Simulation summary

## zinc-blende AlAs (F-43m), interstitial B
r2SCAN results
remark: the guest may have taken a host atom's site
shortest B–As separation, defect charge +3: 2.15 Å